DFT results

Calculations on CsKTeCl6 (F-43m, cubic) with revPBE+D3 yield an electron effective mass of 0.67 m_e.

Calculations on boron thiophosphate (I-4, tetragonal) with PBEsol yield an electron effective mass of 2.06 m_e.

With TPSS, we obtain for SnGe2O6 (C2, monoclinic) an electron effective mass of 0.40 m_e.

With mBJ, we obtain for AlGaO3 (R3c, rhombohedral) an electron effective mass of 0.40 m_e.

With RPBE+D3, we obtain for Mg4SnGeSi2N8 (P1) an electron effective mass of 0.30 m_e.

With PBE, we obtain for an ultrathin sheet of Pb3Bi2Sb4Te12 an electron effective mass of 0.10 m_e.

With r2SCAN+D3(BJ), we obtain for ordered AlP0.5Sb0.5 (P-4m2, tetragonal) an electron effective mass of 0.26 m_e.

Calculations on CaMgGe4O10 (P1, triclinic) with PBE yield an electron effective mass of 0.31 m_e.